DFT results

Crystal, System, Method, Remark, "Defect formation energy with the hydrogen-passivated site as the starting structure, charge 0 [eV]"
a Si dangling bond (backed by two O and one Ge) near the interface of SiO2 on Ge(001), "1.1 Å into the amorphous SiO2 from interface 2, Fermi level at the VBM of Ge, against H2 molecules", r2SCAN, one site in one model; a nearby site is lower; a lower state of another sort isn't counted; not checked against measurements, 1.44